Simulation summary

## Sc2Mn2CSi2 (I4/mmm), (100) surface, 3.8 Å film
HSE06 hybrid DFT results
density of states within about 0.2 eV of the Fermi energy: 0.208 states/eV per atom
spin polarisation near the Fermi level: 99.92 %
maximum local spin moment: 4.083 μ_B

## NbO2I, point defect Br_I in a sheet, 12.5% Br
r2SCAN meta-GGA results
remark: doubtful
E_vac − E_CBM: 4.87 eV

## Sn2GeSi (#186), point defect V_Ge^0, 32-atom cell, from the pure elements
mBEEF results
remark: doubtful: it includes the strain energy of another functional's geometry
defect formation energy: 0.40 eV

## LaPdNiGe2 (P4/nmm), (100) surface, 6.3 Å film
r2SCAN meta-GGA results
vacuum work function: 3.80 eV

## Cs2Ga3 (#139)
r2SCAN meta-GGA results
average volume per atom: 32.0 A^3/atom

## Y2MnSe4 (#141), point defect In_Mn, 1 in 4
r2SCAN+rVV10 results
remark: doubtful: the moment doesn't fit the electron count, so bands are partly filled on this k-mesh
total spin magnetic moment of the cell: 14.89 μ_B
maximum local spin moment: 4.487 μ_B

## CdHg4S5 (#82)
DFT-LDA results
remark: doubtful: it includes the strain energy of another functional's geometry
ΔHf: -0.40 eV/atom

## TiPdP (001) (#62), 3.6 Å film
HSE06 hybrid DFT results
vacuum work function: 3.26 eV

## Au6CuIn3 (#148), point defect Pd_Au (next to 5 Au, 1 Cu and 5 In), 1 in 24
HSE06 hybrid DFT results
ΔE_sub: -0.74 eV

## CoIrSb2O8 (#2)
PET-OMat-S (machine-learned potential) results
average volume per atom: 11.8 A^3/atom

## La2Ag3InAl4 (P-4m2), Au substituting for Ag (5-fold site), 1 in 12
r2SCAN+SOC results
remark: doubtful: it includes the strain energy of another functional's geometry
ΔE_sub: -1.37 eV

## wolframite-type gallium orthotantalate (010), 11.2 Å film
HSE06 hybrid DFT results
computed smallest direct gap: 4.880 eV